Calculations on CoSi(001) with a Pt(111) overlayer with r2SCAN+rVV10 yield a metal–substrate distance of 1.90 Å.
With r2SCAN+rVV10 with HSE06 band edges, we obtain for tetragonal HfO2(001) on top of cubic Ge(100) a valence band offset of the film with respect to the substrate of -4.65 eV and a conduction band offset of the film with respect to the substrate of 0.98 eV. Measurements on the interface of Ge with HfO2 find a valence band offset of 3 eV (Ge's edge is the higher, MOCVD film, internal photoemission) and a conduction band offset of 2 eV (HfO2's edge is the higher, film, ALD with H2O, local epitaxy on Ge, internal photoemission).
With r2SCAN+rVV10, we obtain for orthorhombic W2C(010) on top of hexagonal BeO(10-10) (remark: this method failed a lab check: work of separation) a work per unit area to separate the interface into two free surfaces of 1.52 J/m2.
Calculations on CeO2(111) with an Os(0001) overlayer with r2SCAN+rVV10 (remark: this method failed a lab check: a work of adhesion's change between two substrates) yield a reversible work per unit area to separate the interface into two free surfaces of 1.87 J/m2, an adhesion energy Wad (capped at twice the metal's surface energy) of 1.87 J/m2 and an equilibrium contact angle of 119 deg.
With r2SCAN+rVV10, we obtain for monolayer GaS on TiSe2 an unrelaxed work of separation W_sep of 0.273 J/m2, an interlayer spacing at the contact of 3.238 Å, a work function Φ of the contact of 5.523 eV and a vacuum level change (sheet-covered minus bare surface) of -0.142 eV.
Calculations on a V/Si(110) stack with DFT (r2SCAN) yield an interfacial energy γ of 0.07 J/m2.
With a dielectric-dependent hybrid + SOC, we obtain for the Sr0.5Ba0.5HfO3–Ca0.5Ba0.5ZrO3 heterointerface (substrate: Ba0.5Pb0.5Zr0.5Ti0.5O3(001)) (remark: this method failed a lab check: barrier for electrons) a conduction band offset of the second layer with respect to the first layer of -0.478 eV.
Calculations on Lu on InAs(110) with DFT (r2SCAN) yield an interfacial energy γ of -3.87 J/m2.
Calculations on rhombohedral MoS2(0001) on top of perovskite YScO3(110) with r2SCAN+rVV10 with HSE06 band edges yield a valence band offset of the film with respect to the substrate of 0.48 eV and a conduction band offset of the film with respect to the substrate of -4.41 eV.
Calculations on Ta2O5(100) with a Ga(010) overlayer with r2SCAN+rVV10 yield a metal–substrate distance of 1.81 Å.
With r2SCAN+rVV10 with HSE06 band edges, we obtain for a cubic YPt3(100)/tetragonal Ba2CaWO6(001) Schottky contact (remark: this method failed a lab check: a barrier's change between two metals on one substrate) an n-type Schottky barrier height of 0.78 eV and a p-type Schottky barrier height of 3.46 eV.
Calculations on interfacial carbon impurity on silicon lattice sites, epitaxial CoSi2(111) on Si(111), type A (1.95×10¹⁴ per cm²) with hybrid DFT (HSE06) (remark: another sort of site lies lower; the contact is strongly strained; a lone dopant may differ; an idealized interface; the same calculation in r2SCAN failed its lab check) yield a solute segregation energy ΔE_seg referenced to a bulk-like site in Si of -0.05 eV, an interfacial segregation energy relative to bulk CoSi2 of -1.71 eV and an impurity energy in bulk CoSi2 relative to bulk silicon of 1.66 eV.
Calculations on crystalline AlV on an a-HfO2 substrate, with 4.5 interfacial O atoms per nm² with DFT (r2SCAN) (remark: a learned potential made the glass) yield a Φm of the separated electrode of 4.552 eV and an unrelaxed work of separation of 2.734 J/m2.
Calculations on CaCO3(10−14) with a Pb(111) overlayer with r2SCAN+rVV10 (remark: this method failed a lab check: a work of adhesion's change between two substrates) yield a reversible work per unit area to separate the interface into two free surfaces of 0.33 J/m2, an adhesion energy Wad (capped at twice the metal's surface energy) of 0.33 J/m2 and an equilibrium contact angle of 107 deg.
With r2SCAN+rVV10 with HSE06 band edges, we obtain for tetragonal HgCdTe2(100) [zincblende (110)] on top of cubic GaP(110) a valence band offset of the film with respect to the substrate of 0.15 eV and a conduction band offset of the film with respect to the substrate of -1.63 eV.
With r2SCAN+rVV10, we obtain for orthorhombic Si2CN4(100) on top of cubic FeCo(110) (remark: an idealized interface; this method failed its lab check) an inverse interface capacitance with both electronic and lattice screening of -2.2 m²/F and a relaxed-ion EOT penalty of -0.8 Å.
With r2SCAN+rVV10 with HSE06 band edges, we obtain for Co(0001) on Sr-ended SrZrO3(101) (orthorhombic perovskite structure) an n-type Schottky barrier height of 1.64 eV.
With r2SCAN with hybrid band edges, we obtain for amorphous Pr0.7Ga0.3O1.5 on Ge (remark: a learned potential made the glass; this method failed its lab check; 4f levels left out) a CBO (insulator minus the semiconductor) of 2.487 eV and a VBO (barrier for holes from the semiconductor into the insulator) of 2.048 eV.
Calculations on cubic ZnSe(100) on top of orthorhombic SrBi2Ta2O9(100) with r2SCAN+rVV10 yield a shortest interfacial contact distance of 1.99 Å and an interface dipole barrier of 0.96 eV.
With DFT (r2SCAN), we obtain for a VPt2/Ge(111) stack an interfacial energy γ of 0.57 J/m2.
Calculations on hexagonal Re(0001) on top of pyrochlore Lu2Sn2O7(110) with r2SCAN+rVV10 (remark: this method failed a lab check: work of separation) yield a work per unit area to separate the interface into two free surfaces of 1.44 J/m2.
With r2SCAN+rVV10, we obtain for P-1 HfZrO4(001) [baddeleyite (001)] on Pnma TlAgTe(100) a work per unit area to separate the interface into two free surfaces of 0.38 J/m2, a shortest interfacial contact distance of 2.62 Å and an interface dipole barrier of 0.63 eV.
Calculations on Hg0.125Zn0.875S0.6875Te0.3125/In0.625Ga0.375P on Ge(110) with HSE06 + SOC yield a valence band offset of the first layer with respect to the second layer of -0.117 eV, a calculated band gap of the first layer of 1.778 eV and a calculated band gap of the second layer of 1.761 eV.
With r2SCAN+rVV10, we obtain for C54-structured TiSi2(111) with a Ni(111) overlayer a metal–substrate distance of 1.49 Å.
Calculations on LiTaO3(10−10) with a V(110) overlayer with r2SCAN+rVV10 (remark: this method failed a lab check: a work of adhesion's change between two substrates) yield a reversible work per unit area to separate the interface into two free surfaces of 2.27 J/m2, an adhesion energy Wad (capped at twice the metal's surface energy) of 2.27 J/m2 and an equilibrium contact angle of 103 deg.
With r2SCAN+rVV10 with HSE06 band edges, we obtain for Pm-3m KZnF3(100) on R-3m Sr3V2O8(0001) a valence band offset of the film with respect to the substrate of -1.00 eV and a conduction band offset of the film with respect to the substrate of 0.15 eV.
Calculations on monolayer SnS on Ag(110) with r2SCAN+rVV10 with HSE06 band edges (remark: this method failed a lab check: a barrier's change between two contacts, against spectra) yield an n-type Schottky barrier height of 0.723 eV and a p-type Schottky barrier height of 1.415 eV.
Calculations on tetragonal AlInP2(100) [zincblende (110)] on top of tetragonal Si3Ge(112) [diamond structure (110)], coincidence cell 2 with r2SCAN+rVV10 with HSE06 band edges (remark: not checked against measurements) yield a valence band offset of the film with respect to the substrate of -0.86 eV and a conduction band offset of the film with respect to the substrate of 0.50 eV.
Calculations on Sb in place of N at the interface of Al0.25Ga0.75N on GaN(0001) (2.85×10¹⁴ per cm²) with hybrid DFT (HSE06) yield an energy for N-site substitution in the GaN interior with respect to the main interfacial site of 0.03 eV, an energy difference ΔE when replacing N in the fourth GaN atomic layer, measured from the main interface site of 0.00 eV, an energy at the N site in the second atomic layer of GaN relative to the main interface site of 0.02 eV and an energy for N-site substitution in the Al0.25Ga0.75N interior with respect to the main interfacial site of 0.43 eV.
With HSE06 + SOC, we obtain for the Ga0.1875In0.8125Sb–InSb heterointerface (substrate: InSb(001)) (remark: a layer has next to no gap) a conduction band offset of the second layer with respect to the first layer of 0.059 eV, a valence band offset of the first layer with respect to the second layer of 0.052 eV, a calculated band gap of the first layer of -0.034 eV and a calculated band gap of the second layer of 0.077 eV.
With r2SCAN with HSE06 band edges, we obtain for crystalline Mo3V on an a-Al2O3 substrate, with 4.5 interfacial O atoms per nm² (remark: a learned potential made the glass; doubtful) a p-type Schottky barrier height of 4.16 eV.
With r2SCAN+rVV10, we obtain for orthorhombic antiperovskite Ba3GeO(010) on top of tetragonal Tb2O2Te(102) a work per unit area to separate the interface into two free surfaces of 1.15 J/m2, a shortest interfacial contact distance of 2.12 Å and an interface dipole barrier of -0.54 eV.